Q: What does PBE0-D3(BJ) on r2SCAN+rVV10 geometries give for the reaction W-O + HCl → W-Cl + H-O of one molecule with one W-O bond in non-crystalline WO<sub>3</sub> (at one 1.7 Å bond picked for a low transition state, with the attacked W bonded to 4 O, and the leaving O to 1 W) (remark: a learned potential made the glass; its cells are open ones, with large voids; the molecule splits at another bond first; the attacked bond doesn't fully break)?
A: The calculated gap of the cell at Γ (in the product) is 4.27 eV.

Task: estimate the PBE0-D3(BJ) on r2SCAN+rVV10 geometries result for the reaction Ge-Ge + CH3OH → Ge-OCH3 + H-Ge of one molecule with one Ge-Ge bond in non-crystalline GeSe (local geometry of one site picked for a low-lying saddle point: 2.55 Å bond from the attacked Ge (bound to 1 Se, 3 Ge) to the leaving Ge (bound to 3 Se, 1 Ge, angles to the bond 110°, 110° and 127°)) (remark: a learned potential made the glass; the highest of 2 saddles; a higher saddle may lie on the way).
Answer: calculated gap of the cell at Γ (at the transition state) 1.95 eV

Task: estimate the PBE0-D3(BJ) on r2SCAN+rVV10 geometries result for the reaction Si-N + H2S → Si-SH + H-N of one molecule with one Si-N bond in non-crystalline Si<sub>2</sub>N<sub>2</sub>O (N bound to 3 Si is displaced from Si with 1 O and 3 N ligands, at a single representative 1.75 Å bond forming Si–N–Si angles of 87° and 134°) (remark: a learned potential made the glass; the attacked bond doesn't fully break).
Answer: calculated gap of the cell at Γ (at the transition state) 5.65 eV and calculated gap of the cell at Γ (in the product) 5.40 eV

Q: What does r2SCAN+rVV10 give for the reaction Ge-S + NH3 → Ge-NH2 + H-S of one molecule with one Ge-S bond in non-crystalline GeS<sub>2</sub> (attack at the Ge of one GeS2 unit, 2.42 Å bond picked for low final-state energy, leaving S shared by 2 Ge with a bridging angle of 89°) (remark: a learned potential made the glass; the highest of 2 saddles)?
A: The calculated gap of the cell at Γ (at the transition state) is 1.81 eV.

Q: What does PBE0-D3(BJ) on r2SCAN+rVV10 geometries give for the reaction Si-C + HBr → Si-Br + H-C of one molecule with one Si-C bond in hydrogenated amorphous silicon carbide (SiC:H) with 42% H (modelled as Si40C44H60) (at one 1.88 Å bond picked for a low transition state, with the attacked Si bonded to 3 C and 1 Si, and the leaving C to 2 H and 2 Si at angles of 111°, 111° and 112° to the bond) (remark: the glass is a bond-switching model)?
A: The calculated gap of the cell at Γ (before the molecule comes) is 4.32 eV, the calculated gap of the cell at Γ (with the molecule beside it, before it reacts) is 4.34 eV, the calculated gap of the cell at Γ (at the transition state) is 4.26 eV and the calculated gap of the cell at Γ (in the product) is 4.30 eV.

Task: estimate the r2SCAN+rVV10 result for the reaction Si-O + HBr → Si-Br + H-O of one molecule with one Si-O bond in non-crystalline MgSiO<sub>3</sub> (at one 1.66 Å bond picked for a low transition state and for a low product, with the attacked Si bonded to 4 O, and the leaving O to 1 Si and 2 Mg at angles of 93° and 115° to the bond) (remark: a learned potential made the glass; the molecule splits at another bond first; the attacked bond doesn't fully break).
Answer: calculated gap of the cell at Γ (in the product) 4.06 eV

Q: What does PBE0-D3(BJ) on r2SCAN+rVV10 geometries give for the reaction Si-C + H2S → Si-SH + H-C of one molecule with one Si-C bond in amorphous SiOCN (hydrogen content 11 at.%, cell composition Si<sub>40</sub>O<sub>40</sub>N<sub>18</sub>C<sub>10</sub>H<sub>14</sub>) (1.88 Å bond taken as typical, attacked Si (2 O, 1 N, 1 C), leaving C (4 Si, at 105°, 111° and 122° to the bond)) (remark: the glass is a bond-switching model)?
A: The calculated gap of the cell at Γ (before the molecule comes) is 6.67 eV, the calculated gap of the cell at Γ (with the molecule beside it, before it reacts) is 6.51 eV, the calculated gap of the cell at Γ (at the transition state) is 5.02 eV and the calculated gap of the cell at Γ (in the product) is 6.33 eV.

Task: estimate the PBE0-D3(BJ) on r2SCAN+rVV10 geometries result for the reaction Ti-O + CH3OH → Ti-OCH3 + H-O of one molecule with one Ti-O bond in non-crystalline TiO<sub>2</sub> (single typical site: bond length 1.95 Å, Ti under attack with 6 O neighbors, departing O with 3 Ti neighbors and angles to the bond of 107° and 135°) (remark: a learned potential made the glass; the attacked bond doesn't fully break; a higher saddle may lie on the way).
Answer: calculated gap of the cell at Γ (at the transition state) 4.82 eV